Calculated properties

PBEsol gives the band of the skeletal bend at N bonded to two C and Hf (mixed with the skeletal bend at Hf bonded to three N and Si; the higher in wavenumber of 2 such; 2 modes per cell) at the reacting site after the step Si-H* + Hf(NEtMe)4 → Si-Hf(NEtMe)3* + HNEtMe on Si(100)-(2×1), with one H on each dimer atom (1.2 nm² cell) (remark: the product may have lower forms) a harmonic band position averaged over modes with intensities as weights of 405 1/cm.

rev-vdW-DF2 predicts that the band of the antisymmetric deformation of CH3 bonded to C (2 modes per cell) at the reacting site after the step O-H* + Si(nPr)(OMe)3 → O-Si(nPr)(OMe)2* + MeOH on OH-terminated amorphous SiO2 (4.1 OH nm⁻²) (in-plane cell area of 1.5 nm²) (remark: such values missed their lab check in r2SCAN+rVV10; one small patch, and a learned potential made the glass; the product may have lower forms) has a harmonic band position averaged over modes with intensities as weights of 1446 1/cm.